First-principles data

hydrogenated amorphous silicon carbide (SiC:H) with 42% H (modelled as Si40C44H60), one Kr atom, at one cell's bottleneck, in a ring of 9 Si and 9 C atoms, centred 1.42 Å from the nearest atom of the undisturbed glass, closest contact Kr to H 2.16 Å, at the transition state by r2SCAN+rVV10 (remark: the glass is a bond-switching model) -> highest harmonic vibrational wavenumber of the guest in the rigid glass 200 cm^-1, 2nd highest guest harmonic frequency in the frozen-host approximation 110 cm^-1
4H-SiC (P6_3mc), silicon vacancy defect, 4H polytype, charge -1, spin 3/2, on the hexagonal site of Si, about C3v symmetry, nucleus: C with 4 Si at 1.88 to 1.90 Å, 2.96 Å from the atom with the most spin, mean of 3 alike by DD-PBE0 on HSE06 geometries -> isotropic ¹³C hyperfine coupling constant 4.33 MHz, b(¹³C) (where A∥ = a + 2b) 1.08 MHz, Voronoi spin population of the atom 0.029 electrons
InGaZnO4 (P2/m), vacancy of Ga next to a vacancy of O, Ga and Zn ordered in rows, charge 0, spin 1/2, on the O site with 2 Ga and 2 Zn at a mean 1.99 Å, about C1 symmetry, nucleus: Ga with 5 O at 1.87 to 2.17 Å, 1.88 Å from the atom with the most spin by hybrid DFT (HSE06) (remark: the isotropic part lacks core polarization) -> Fermi contact term for ⁶⁹Ga -96.0 MHz, ⁶⁹Ga anisotropic hyperfine parameter b (A∥ = a + 2b) -0.80 MHz
SiO2/Si0.5Ge0.5(001) stack with the Si0.5Ge0.5 coherently strained to silicon, Si atom (bonded to 2 O at 1.67 Å, 1 B at 1.94 Å and 1 Ge at 2.42 Å; bonded to the added B; 0.5 Å into the amorphous SiO2 from the interface) at a Si dangling bond (backed by two Si and one Ge, a centre of the Pb family) with B in place of the Si (charge -1; spin moment 1 μB; 1.1 Å into the Si0.5Ge0.5 from the interface) in a stack by HSE06 ΔSCF (remark: atoms' shifts narrowly missed their lab check; one small model of the interface; the alloy is an ordered stand-in; the mean of any spin-split line; the frozen core made Si's shifts 12% too large in test molecules; includes this model's interface dipole) -> Si 2p binding energy shift referenced to the average in the interior of defect-free Si0.5Ge0.5 1.05 eV
amorphous multicomponent oxide with In, Ga and Zn cations in a mole ratio of 5:1:6, O atom (bonded to 3 In and 1 Zn; 3.36 Å from the defect) at an O vacancy (charge +2; the missing O was bonded to 1 In and 3 Zn; nearest metals Zn at 2.0 Å, In at 2.3 Å, Zn at 2.4 Å, Zn at 2.5 Å and In at 3.6 Å) by LAK on r2SCAN geometries (remark: such values missed their lab check; a learned potential made the glass; the sign means little, as η is near 1) -> ¹⁷O QCC (C_Q) 2.45 MHz
initially bare W(110), after adsorbing 1.2 F per nm², reaction 1/2 F2(g) → F(surface), 0.85 nm² cell by RPBE//r2SCAN+rVV10 (remark: r2SCAN+rVV10 missed its lab check) -> mean reaction energy between zero coverage and this coverage -3.52 eV
GeF3-GeH3 + F⁻ reaction in water (Ge-Ge cleavage, Ge cluster model), explicit solvation by 3 further H2O, 1 mol dm⁻³ etchant, by an associative mechanism by PBE0-D3(BJ)/SMD//B3LYP-D4 (remark: this method missed its lab check; ωB97M-V's barriers for Ge and SiGe are far above those from measured etch rates) -> Gibbs free energy barrier at 25 °C (largest rise from the reactants or any preceding minimum) 138.3 kJ/mol, log10 of the per-bond transition state theory rate in s⁻¹ at 25 °C in 1 M etchant -11.4
V_O in a-In-Ga-Zn-O (In:Ga:Zn = 1:3:6), independent structural model 4 with 154 atoms by HSE06 (relaxed in HSE06) + transition-state theory with r2SCAN prefactors (remark: a learned potential made the glass; not checked against measurements; corrected for the glass's own relaxation) -> log10 defect diffusivity (cm²/s), 100 °C, E_F at conduction band minimum, trapping at q = 0 -20.0, log10 defect diffusivity (cm²/s), 200 °C, E_F at conduction band minimum, trapping at q = 0 -15.9, log10 defect diffusivity (cm²/s), 300 °C, E_F at conduction band minimum, trapping at q = 0 -13.2, log10 defect diffusivity (cm²/s), 400 °C, E_F at conduction band minimum, trapping at q = 0 -11.3
palladium cadmium selenide Pd5CdSe (P4/mmm), DFT-r2SCAN optimised crystal structure by PBEsol + Boltzmann transport with a constant relaxation time (remark: the same calculation in r2SCAN missed its lab check on Hall coefficients for a constant mean free path; a component's sign depends on the scattering that is assumed) -> ordinary R_H (B ∥ a, B → 0, 295 K) 7.55 ×10⁻¹⁰ m³/C, low-field ordinary Hall coeff. (295 K, B ∥ c, n-type negative) 1.64 ×10⁻¹⁰ m³/C, ordinary R_H at 295 K (low-field limit, directional average, negative if electron-like) 5.58 ×10⁻¹⁰ m³/C
wurtzite Zn0.67Mg0.33O doped with La (12.5% of cation sites), charge-compensated by cation vacancies (6.25% of cation sites), zero external stress, random alloy modelled by one Zn23Mg16La6O48 SQS by DFT (LDA) (remark: the same calculation in r2SCAN+rVV10 missed its lab check) -> ε_∞ perpendicular to c 4.03, high-frequency dielectric constant parallel to the c axis 4.08
the reaction Al(C2H5)Br2* → AlBr2* + C2H5* on Al-terminated γ-TiAl(110) by harmonic transition-state theory on rev-vdW-DF2 (remark: this method missed its lab check on barriers) -> log10 of the forward rate constant in s⁻¹ at 200 °C 9.3, log10 of the forward rate constant in s⁻¹ at 300 °C 9.8, log10 of the forward rate constant in s⁻¹ at 400 °C 10.2, log10 of the reverse reaction rate per site in s⁻¹ at unit coverages and 300 °C 11.3, log10 of the fraction of gas-phase collisions with the surface that lead to reaction at 300 °C 0.0
gaseous AlMe2(dmp), name: (3-dimethylaminopropyl)dimethylaluminium by ωB97X-D3(BJ) -> zero-point energy E_ZP 6.584 eV